crystal & space group & functional & remark & result \\
\hline
intermetallic Co$_{3}$Au & Pm$\bar{3}$m, No. 221 & EAM (force field) & without LO-TO splitting & highest phonon wavenumber at q = 0 (without LO–TO splitting) 249 cm-1 \\
ZrSn$_{3}$Se$_{3}$S$_{5}$ & P1, No. 1 & r2SCAN+D3(BJ) & - & formation energy from the elements -0.8 eV per atom \\